DFT results

optB86b-vdW on r2SCAN geometries run on hexagonal Pd2Si in P-62m, Mg replacing Si, most favorable crystallographically distinct site, rich conditions limited only by the pure elements or spontaneous vacancies, no other intermetallics or compounds included (remark: not checked against measurements) finished: solution energy (Pd-rich, Mg from bulk Mg) = -1.78 eV, solution energy (Si-rich, Mg from bulk Mg) = 0.24 eV
DFT (r2SCAN) run on hexagonal MoP in P-6m2, C bound to the Mo vacancy, C coordinated by 3 P and 1 Mo, vacancy formation energy included, C referenced to diamond and removed Mo to elemental Mo (remark: not checked against measurements) finished: solution energy (without zero-point energy) = 4.47 eV